When the band of the bend of OH bonded to Si (mixed with the Si-O stretch of OH bonded to Si; motion of the slab's own bonds; one mode per cell) at the reacting site before the step O-SiMe3* + SiH(NMe2)3 → O-SiH(NMe2)2* + SiMe3(NMe2) (earlier: SiMe3(NMe2) binds at O-H and loses NMe2 as HNMe2) on α-cristobalite SiO2(101) with 4.9 single silanols per nm² (1.6 nm² cell) is calculated with r²SCAN+rVV10, the share of the named motion in the band is 63 %. When an O atom (neighbours Ga at 1.84 Å (which has 4 O), Ga at 1.88 Å (5 O), Zn at 2.02 Å (5 O), Zn at 2.25 Å (5 O)) in amorphous indium gallium zinc oxide with an atomic ratio of In:Ga:Zn = 1:1:4 (defect-free, quenched sample 6) is calculated with HSE06 ΔSCF on r²SCAN geometries (remark: not checked against measurements; a learned potential made the glass), the core-level O 1s binding-energy shift (relative to its element's mean in the defect-free film) is 0.08 eV. We ran HSE06 ΔSCF on r²SCAN+rVV10 geometries on a C atom (bonded to 3 H and C; 2.5 Å above the adsorbate-free surface's top heavy atom) of intact adsorbed AlEt3 on clean AlN(10-10) surface (coverage 1.08 per nm²) (remark: its lab check passed, but had no case like this; partly dissociated, with a bond stretched by over 18%; at best metastable, as a reacted form is lower) and found that its core-level C 1s binding energy (from the vacuum level of the adsorbate-free surface, calibrated to one measured line) is 289.78 eV. We ran DFT (r2SCAN) on an O atom (bonded to 2 In, 1 Ga and 1 Zn; 3.00 Å from the defect) at interstitial H (charge +1; as a hydroxyl; nearest metals Ga at 2.5 Å, In at 2.6 Å, In at 2.7 Å, In at 2.8 Å and In at 2.8 Å) in amorphous indium gallium zinc oxide with an atomic ratio of In:Ga:Zn = 3:2:1 (remark: not checked against measurements; a learned potential made the glass; without the cell's charged background, about 0.2 eV higher per unit of positive charge; with the core hole its sign may differ) and found that its initial-state O 1s binding-energy shift (relative to its element's mean in the defect-free film) is 0.42 eV and its initial-state O 1s binding-energy shift (relative to the same atom without the defect) is 0.50 eV.